- tetragonal TiSnO<sub>4</sub> [I4<sub>1</sub>md], titanium-site aluminum (Al<sub>Ti</sub>): r2SCAN with HSE06 band edges (remark: further charges may be stable) (0/-1) thermodynamic transition level above the valence band edge 0.55 eV, (0/-1) thermodynamic transition level below the conduction band edge 2.88 eV
- triclinic Pb<sub>2</sub>B<sub>2</sub>O<sub>5</sub> [P1], boron vacancy defect (Vac<sub>B</sub>), on the 1a site, fractional coordinates 0.49, 0.86, 0.39: r2SCAN with HSE06 band edges (remark: further charges may be stable) (+2/+1) thermodynamic transition level above the valence band edge 0.57 eV, (+2/+1) thermodynamic transition level below the conduction band edge 3.19 eV, (+1/-1) thermodynamic transition level above the valence band edge 1.46 eV, (+1/-1) thermodynamic transition level below the conduction band edge 2.31 eV, (-1/-3) thermodynamic transition level above the valence band edge 1.61 eV, (-1/-3) thermodynamic transition level below the conduction band edge 2.15 eV
- α-quartz SiO2 [P3221], C on Si's site next to a vacancy of O: PBE0 (-1/-2) thermodynamic transition level above the valence band edge 7.97 eV
- monoclinic K<sub>2</sub>ThSeS<sub>2</sub> [C2/m], hydrogen interstitial (H<sub>i</sub>): HSE06 (+1/-1) thermodynamic transition level above the valence band edge 2.22 eV, (+1/-1) thermodynamic transition level below the conduction band edge 1.45 eV
- orthorhombic Rb<sub>2</sub>AgNbS<sub>4</sub> [Fddd], sulfur-site fluorine (F<sub>S</sub>): HSE06 (+1/0) thermodynamic transition level above the valence band edge 1.82 eV, (+1/0) thermodynamic transition level below the conduction band edge 1.31 eV, (0/-1) thermodynamic transition level above the valence band edge 2.85 eV, (0/-1) thermodynamic transition level below the conduction band edge 0.28 eV
- orthorhombic CsErCdTe<sub>3</sub> [Cmcm], cesium vacancy defect (Vac<sub>Cs</sub>): r2SCAN+rVV10 with HSE06 band edges (remark: 4f levels left out) (0/-1) thermodynamic transition level above the valence band edge 0.05 eV, (0/-1) thermodynamic transition level below the conduction band edge 2.15 eV
- Si2ON2 [Cmc21], F on N's site: HSE06 (+2/0) thermodynamic transition level above the valence band edge 2.67 eV, (+2/0) thermodynamic transition level below the conduction band edge 3.91 eV, (0/-1) thermodynamic transition level above the valence band edge 4.47 eV, (0/-1) thermodynamic transition level below the conduction band edge 2.12 eV, (-1/-2) thermodynamic transition level above the valence band edge 4.63 eV, (-1/-2) thermodynamic transition level below the conduction band edge 1.96 eV
- orthorhombic Na<sub>3</sub>AgO<sub>2</sub> [Ibam], native oxygen interstitial (O<sub>i</sub>): r2SCAN with HSE06 band edges (remark: further charges may be stable) (0/-1) thermodynamic transition level above the valence band edge 0.93 eV, (0/-1) thermodynamic transition level below the conduction band edge 1.34 eV
- orthorhombic SrSnO<sub>3</sub> [Cmcm], tin-site aluminum (Al<sub>Sn</sub>): HSE06 (+2/0) thermodynamic transition level above the valence band edge 0.95 eV, (+2/0) thermodynamic transition level below the conduction band edge 3.18 eV, (0/-1) thermodynamic transition level above the valence band edge 1.29 eV, (0/-1) thermodynamic transition level below the conduction band edge 2.83 eV
- SrSnTeO6 [P312], Sb on Te's site: HSE06 (remark: further charges may be stable) (0/-1) thermodynamic transition level above the valence band edge 1.13 eV, (0/-1) thermodynamic transition level below the conduction band edge 3.47 eV
- delafossite CuRhO<sub>2</sub>, hydrogen interstitial (H<sub>i</sub>): r2SCAN with HSE06 band edges (+1/0) thermodynamic transition level above the valence band edge 0.48 eV, (+1/0) thermodynamic transition level below the conduction band edge 1.77 eV
- monoclinic GeSb<sub>4</sub>S<sub>7</sub> [P2<sub>1</sub>/m], sulfur on the germanium site (S<sub>Ge</sub>): HSE06 (remark: further charges may be stable) (+2/0) thermodynamic transition level above the valence band edge 0.35 eV, (+2/0) thermodynamic transition level below the conduction band edge 1.28 eV
- CaZrV2O8 [I-4m2], V vacancy, site 2b at 0 0 0.5: r2SCAN with HSE06 band edges (-1/-2) thermodynamic transition level above the valence band edge 2.51 eV, (-1/-2) thermodynamic transition level below the conduction band edge 1.47 eV
- Ag3AsS4 [Pmn21], Cl on S's site, site 4b at 0.23 0.66 0.58: r2SCAN with HSE06 band edges (+1/0) thermodynamic transition level above the valence band edge 0.81 eV, (+1/0) thermodynamic transition level below the conduction band edge 0.75 eV, (0/-1) thermodynamic transition level above the valence band edge 0.87 eV, (0/-1) thermodynamic transition level below the conduction band edge 0.69 eV
- BaCuScS3 [Cmcm], Eu on Cu's site: HSE06 (remark: further charges may be stable) (+2/+1) thermodynamic transition level above the valence band edge 0.25 eV, (+2/+1) thermodynamic transition level below the conduction band edge 1.52 eV
- cubic Sc<sub>2</sub>O<sub>3</sub>, scandium-site magnesium (Mg<sub>Sc</sub>), crystallographic site 24d, x/a = 0.29, y/b = 0, z/c = 0.25: HSE06 (+1/-1) thermodynamic transition level above the valence band edge 1.05 eV, (+1/-1) thermodynamic transition level below the conduction band edge 4.67 eV
- bulk Janus 2H-MoSeS, selenium-site fluorine (F<sub>Se</sub>): r2SCAN+rVV10 with HSE06 band edges (+1/0) thermodynamic transition level above the valence band edge 0.54 eV, (+1/0) thermodynamic transition level below the conduction band edge 0.82 eV, (0/-1) thermodynamic transition level above the valence band edge 1.32 eV, (0/-1) thermodynamic transition level below the conduction band edge 0.04 eV
- alpha-MoO<sub>3</sub>, molybdenum-site antimony (Sb<sub>Mo</sub>): r2SCAN+rVV10 with HSE06 band edges (+3/+2) thermodynamic transition level above the valence band edge 0.38 eV, (+3/+2) thermodynamic transition level below the conduction band edge 2.90 eV, (+2/+1) thermodynamic transition level above the valence band edge 0.97 eV, (+2/+1) thermodynamic transition level below the conduction band edge 2.31 eV, (+1/0) thermodynamic transition level above the valence band edge 1.07 eV, (+1/0) thermodynamic transition level below the conduction band edge 2.21 eV
- kesterite Cu<sub>2</sub>BeSnSe<sub>4</sub>, copper-site magnesium (Mg<sub>Cu</sub>), on the 2a site, fractional coordinates 0, 0, 0: HSE06 (+1/0) thermodynamic transition level above the valence band edge 1.19 eV, (+1/0) thermodynamic transition level below the conduction band edge 0.01 eV
- 4H-SiC, phosphorus–phosphorus complex (P<sub>Si</sub>–P<sub>Si</sub>): HSE06 (+2/+1) thermodynamic transition level above the valence band edge 2.81 eV, (+2/+1) thermodynamic transition level below the conduction band edge 0.33 eV, (+1/0) thermodynamic transition level above the valence band edge 3.04 eV, (+1/0) thermodynamic transition level below the conduction band edge 0.10 eV
- rhombohedral RbYS<sub>2</sub> [R-3m], hydrogen interstitial (H<sub>i</sub>): DD-RSH-CAM (+1/-1) thermodynamic transition level above the valence band edge 2.70 eV, (+1/-1) thermodynamic transition level below the conduction band edge 1.37 eV
- hexagonal diamond Si [P6<sub>3</sub>/mmc], native silicon interstitial (Si<sub>i</sub>): r2SCAN with HSE06 band edges (remark: further charges may be stable) (+2/0) thermodynamic transition level above the valence band edge 0.33 eV, (+2/0) thermodynamic transition level below the conduction band edge 0.64 eV
- tetragonal AgCd<sub>2</sub>AlO<sub>4</sub> [I-42m], cadmium-site indium (In<sub>Cd</sub>): DD-RSH-CAM (+1/0) thermodynamic transition level above the valence band edge 2.44 eV, (+1/0) thermodynamic transition level below the conduction band edge 0.02 eV
- rhombohedral ordered CdTe<sub>0.25</sub>Se<sub>0.75</sub> [R3m], selenium-site fluorine (F<sub>Se</sub>), on the 3a site, fractional coordinates 0, 0, 0.06: r2SCAN+rVV10 with HSE06 band edges (remark: further charges may be stable) (+1/-1) thermodynamic transition level above the valence band edge 0.88 eV, (+1/-1) thermodynamic transition level below the conduction band edge 0.04 eV